Simulation summary

[PBE0-D3(BJ)] the gas-phase reaction PH2(nPr) → PH2 + nPr: P-C distance to the leaving ligand in the reactant = 1.851 Å, total Wiberg-Mayer bond order to the leaving ligand = 1.00, relaxed force constant of the bond that breaks = 275 N/m, Bader charge on the leaving ligand in the reactant = -0.45 e, electronic dissociation energy to unrelaxed fragments = 340 kJ/mol